Computed values

r²SCAN predicts that HfO2 (polar orthorhombic, Pca2_1) co-doped with La on 6.25% and Gd on 6.25% of cation sites, with charge-compensating vacancies on 3.12% of the O sublattice (stress-free, one quasi-random Hf28La2Gd2O62 cell, uniform polarization reversal through the tetragonal structure) (remark: not checked against measurements; includes an atom's hop to another site) has a barrier height for polarization switching of 31.5 meV per formula unit, an energy of the switched state relative to the initial state, with the dopant sites unchanged of 5.4 meV per formula unit and a spontaneous polarization P_s (half the switched charge along c) of 36.3 μC/cm².